Task: estimate the PBEsol result for Si: silicon with 2 B, 1 F and 1 H added, and 1 Si removed, in charge state −1, structure 50eff6.
Answer: E − E_start 0.55 eV